Computed values

We ran r²SCAN ΔSCF on r²SCAN+rVV10 geometries on a Hf atom (bonded to 4 Cl, and to 2 O of the surface) of intact adsorbed HfCl4 on hydroxylated monoclinic ZrO2(-111), with 4.5 bridging OH per nm² (coverage 0.75 per nm²) (remark: not checked against measurements; a bond of the surface opens; less sure for a transition metal in a compound) and found that its core-level Hf 4f7/2 binding-energy shift (relative to Hf bonded to 4 Cl in gaseous HfCl4) is -2.52 eV, its initial-state part of the Hf 4f7/2 shift (relative to Hf bonded to 4 Cl in gaseous HfCl4) is -1.31 eV and its final-state (screening) part of the Hf 4f7/2 shift (relative to Hf bonded to 4 Cl in gaseous HfCl4) is -1.21 eV.
We ran rev-vdW-DF2 on AlH3Cl adsorbed on Al-terminated Al3Ta(110) and found that its shortest bond from adsorbate Al to surface Al is 2.69 Å, its shortest bond from adsorbate Al to surface Ta is 2.72 Å, its shortest bond from adsorbate Cl to surface Al is 2.46 Å, its shortest bond from adsorbate H to surface Al is 1.74 Å, its Al-Cl bond length within the adsorbate is 2.33 Å and its longest Al-H bond length within the adsorbate is 1.87 Å.
When pseudomorphic Rh on Nb(100) is calculated with rev-vdW-DF2 (remark: the same calculation in r2SCAN+rVV10 missed its lab check on wetting), the energy per atom to add monolayer 1 from the unstrained bulk metal (negative if it wets) is -1.21 eV, the energy per atom to add monolayer 2 from the unstrained bulk metal is 0.65 eV, the energy per atom to add monolayer 3 from the unstrained bulk metal is 0.22 eV, the change in surface energy from the first monolayer, against the bulk metal is -1.79 J/m², the binding energy per atom of the first monolayer against free atoms (positive if bound) is 7.33 eV and the energy per atom to bury the first monolayer under the substrate's top layer is 0.79 eV.
We ran HSE06 ΔSCF on r²SCAN+rVV10 geometries on a Cl atom (bonded to In; one of 3 alike) of intact adsorbed InCl3 on hydrogen-passivated Si(100)-2×1 surface with a single H on every dimer atom (surface coverage 0.85 nm⁻²) (remark: not checked against measurements; at best metastable, as a reacted form is lower) and found that its core-level Cl 2p3/2 binding-energy shift (relative to Cl bonded to In in gaseous InCl3) is -2.37 eV.
We ran r²SCAN on r²SCAN+rVV10 geometries on a surface Ru atom (bonded to O and 9 Ru, and to 2 C of the adsorbate; 0.9 Å below the adsorbate-free surface's top heavy atom) beside intact adsorbed RuCpEt(CO)2 on O(2×2)/Ru(0001) surface with hcp-site O at 1/4 ML coverage (surface coverage 0.99 nm⁻²) (remark: at best metastable, as a reacted form is lower) and found that its Bader charge of Ru (ground state) is 0.37 e and its Bader charge of Ru (with the core hole, counting its charge) is 0.04 e.
When the wurtzite polymorph of Zn₀.₆₇Mg₀.₃₃O with Se substituting for 2.08 of every 100 anions (fully relaxed, single Zn₃₂Mg₁₆O₄₇Se SQS) is calculated with DFT (PBEsol) (remark: the same calculation in r2SCAN+rVV10 missed its lab check), the optical permittivity perpendicular to c is 4.21 and the optical permittivity along c is 4.31.
We ran r²SCAN+rVV10//rev-vdW-DF2 on decomposition of adsorbed HCOOH to adsorbed HCO and adsorbed OH on the Mo(110) surface (remark: not checked against measurements) and found that its reaction energy (each species adsorbed separately) is -1.63 eV.
When a free-standing (110) film of 12 cation layers cut from tetragonal (P42/nmc) Hf0.5Zr0.5O2 (indexed on a 3.6 × 3.6 × 5.2 Å cell, Hf and Zr in alternate planes, bare) is calculated with r²SCAN+rVV10 (remark: not checked against measurements; it may have no barrier to the lower form; only metastable), the surface stress along the cell's 5.06 Å edge (positive if tensile) is 2.39 N/m, the surface stress perpendicular to the cell's 5.06 Å edge (positive if tensile) is 7.70 N/m and the magnitude of the shear surface stress along the cell's 5.06 Å edge is 0.81 N/m.
We ran r2SCAN meta-GGA on an O atom (bonded to 4 Zn; 3.44 Å from the defect) at interstitial H (charge +1; as a hydroxyl; nearest metals Ga at 2.4 Å, Zn at 2.5 Å, Zn at 2.6 Å, Ga at 2.8 Å and Zn at 3.1 Å) in a-GaZnO (Ga:Zn = 1:2) (remark: such values missed their lab check; a learned potential made the glass) and found that its quadrupole coupling C_Q of ¹⁷O is 3.74 MHz and its field-gradient asymmetry η is 0.27.
When the CN adlayer on the N-terminated ε-TaN(10-11) surface (slab cell with a surface area of 1.12 nm²) is calculated with rev-vdW-DF2 (remark: not checked against measurements), the mean formation energy per adsorbate (10.7 per nm², against CH4(g), NH3(g) and H2(g)) is 2.34 eV.
We ran r²SCAN+rVV10 on pseudomorphic W on clean Ta-terminated θ-TaN(0001) (remark: this method missed its lab check on wetting; the slab's magnetism may be an artefact) and found that its energy per atom to add monolayer 1 from the unstrained bulk metal (negative if it wets) is 0.42 eV, its energy per atom to add monolayer 2 from the unstrained bulk metal is 0.23 eV, its energy per atom to add monolayer 3 from the unstrained bulk metal is 0.40 eV, its change in surface energy from the first monolayer, against the bulk metal is 0.90 J/m² and its binding energy per atom of the first monolayer against free atoms (positive if bound) is 7.93 eV.
When a Zn atom (bonded to 4 O at 1.91 to 2.05 Å) in a-InGaZnO₄ obtained at a quenching rate of 270 K ps⁻¹ (sample 3, generated by quenching, no defect introduced) is calculated with r2SCAN meta-GGA (remark: such values missed their lab check; a learned potential made the glass; the sign means little, as η is near 1), the quadrupole coupling C_Q of ⁶⁷Zn is 10.1 MHz and the field-gradient asymmetry η is 0.90.
When the band of the bend of OH bonded to Ge (2 modes per cell) at the reacting site after the step O-H* + MoO2Cl2 → O-MoO2Cl* + HCl on Ge(100)-(2×1), with one OH and one H on each dimer, and every OH on the same side of the row (1.3 nm² cell) is calculated with r²SCAN+rVV10 (remark: the product may have lower forms), the harmonic wavenumber of the band's lowest mode is 902 cm-1, the harmonic wavenumber of the band's highest mode is 930 cm-1, the harmonic wavenumber (as seen by a field normal to the surface) is 902 cm-1 and the harmonic wavenumber (as seen by a field parallel to the surface) is 917 cm-1.
We ran PBE0-D3(BJ)//ωB97X-D3(BJ) on gaseous CFBr2I (name: dibromofluoroiodomethane) and found that its vertical ionization energy is 9.57 eV and its adiabatic ionization energy is 9.49 eV.
We ran r²SCAN+rVV10 on SiMe2(NMe2)2 adsorbed on bare Cu(111) (coverage 1.14 per nm², intact) and found that its net Bader charge on the adsorbate is 0.01 e and its work function change on adsorption is -1.92 eV.
We ran r²SCAN+rVV10 on the (10-10)-plane 180° domain wall of wz-Al₀.₇₅₀Gd₀.₂₅₀N (IDB*-type inversion domain wall (zigzag), one random occupation of a 216-site cell) (remark: not checked against measurements) and found that its wall energy is 119 mJ/m² and its mean barrier for the wall to move one step, held flat is 440 mJ/m².
When the acid dissociation [BiF₂(H₂O)₅]⁺ ⇌ [BiF₂(OH)(H₂O)₂] + 2 H₂O + H⁺ in water is calculated with PBE0-D3(BJ)/SMD//B3LYP-D4 with no outer waters and a literature proton hydration energy (remark: the same calculation in ωB97M-V/SMD missed its lab check; the method's mean absolute error on like measurements is 4.1 log units), the pKa at 25 °C is 0.8.
When solid Hf(C7H7)(C5H5) (C7H7 has SMILES C1=CC=C[CH-]C=C1) (molecular crystal, space group Pnma, 4 formula units per primitive cell, hypothetical packing copied from the Zr analogue) is calculated with PBE0-D4//rev-vdW-DF2 (remark: the same calculation in rev-vdW-DF2 missed its lab check on differences between like compounds), the static sublimation energy (no vibrations) is 92.8 kJ/mol, the sublimation enthalpy at 298 K is 86.7 kJ/mol and the D4 dispersion part of the static sublimation energy is 89.9 kJ/mol.
We ran r²SCAN+rVV10 on Ni on V(110) in pseudomorphic registry (3 monolayers) (remark: the slab's magnetism may be an artefact) and found that its work function is 4.65 eV, its shortest distance from the first layer to substrate V is 2.43 Å, its Bader charge per atom of the first layer is -0.40 e, its magnitude of the top layer's Hirshfeld spin moment per atom is 0.87 μB and its top layer's d-band centre relative to the Fermi level is -1.57 eV.
When the gas-phase dissociative ionization e⁻ + CH2OMe → HCHO⁺ + CH3 + 2 e⁻ (parent molecule: methoxymethyl radical) is calculated with PBE0-D3(BJ)//ωB97X-D3(BJ) (remark: not checked against measurements), the thermochemical threshold energy at 0 K is 11.18 eV.
We ran r2SCAN meta-GGA on a freestanding 3.01-nm-thick (111)-oriented thin film of AlRh (Pm-3m) (35-layer slab, Al-terminated on both sides) and found that its relaxed interlayer spacing (layers 1 and 2 from the top) is 0.864 Å, its relaxed interlayer spacing (layers 2 and 3 from the top) is 0.630 Å and its relaxed interlayer spacing (layers 3 and 4 from the top) is 1.076 Å.
We ran ωB97M-V//PBE0-D3(BJ) on the gas-phase reaction MoO2Cl2(OMe2) → MoO2Cl2 + Me2O (remark: this method missed its lab check) and found that its bond dissociation enthalpy at 298 K is 45.9 kJ/mol, its Gibbs energy of reaction at 298 K and 1 bar is 0.0 kJ/mol, its Gibbs energy of reaction at 500 K and 1 bar is -32 kJ/mol and its Gibbs energy of reaction at 700 K and 1 bar is -63 kJ/mol.
When the reaction O-H* + MoCp2H2 → O-MoH(C5H5)2* + H2 (MoCp2H2 = bis(cyclopentadienyl)dihydridomolybdenum) at a full inhibitor layer of (dimethylamino)trimethylsilane (bound by SiMe3(NMe2) + H* → SiC3H9* + C2H7N; 2.8 per nm²), less one molecule per cell, on amorphous SiO2 with 4.1 OH per nm² (1.45 nm² cell) is calculated with r²SCAN+rVV10 (remark: not checked against measurements; a spectator ligand has slipped on or left its metal; one patch of a glass that a learned potential made; the slab has a lower form), the transition-state energy (relative to the separated reactants) is 1.76 eV, the activation barrier (from the adsorbed state) is 2.47 eV and the shift of the transition-state energy by the inhibitor (inhibited less uninhibited surface, each at its best site) is 1.56 eV.
When a Pbcn HfO₂ (101) slab in vacuum (7 cation layers) (clean slab, indexed to a 4.9 × 5.7 × 5.2 Å bulk cell) is calculated with one-shot HSE06 on r²SCAN+rVV10 orbitals and geometries (remark: not checked against measurements; the k-mesh can miss a band edge), the electron affinity (from the bulk band edge, face with the higher vacuum level) is 1.28 eV and the electron affinity (from the bulk band edge, face with the lower vacuum level) is 0.97 eV.